Simulation summary

Within DFT-r2SCAN, Si (Fd-3m) (in shear on (111) along [11-2], other stresses relaxed) is found to have a strain along the plane normal under 1.4% shear of 0.0 %, a strain along the plane normal under 3.5% shear of 0.0 %, a strain along the plane normal under 7% shear of 0.1 %, a strain along the plane normal under 10.5% shear of 0.1 %, a strain along the plane normal under 14% shear of 0.2 % and a strain along the plane normal under 17.5% shear of 0.1 %.
An ordered alloy with In on 1 of 6 Ga sites in GaN (P63mc) (wurtzite structure, neutral Ga5InN6 cell of symmetry P31m, in shear on (10-10) along [-12-10], other stresses relaxed) was studied in DFT-r2SCAN, where its strain along the plane normal under 1.4% shear equals 0.0 %, its strain along the plane normal under 3.5% shear equals 0.1 %, its strain along the plane normal under 7% shear equals 0.4 %, its strain along the plane normal under 10.5% shear equals 0.8 %, its strain along the plane normal under 14% shear equals 1.3 % and its strain along the plane normal under 17.5% shear equals 1.9 %.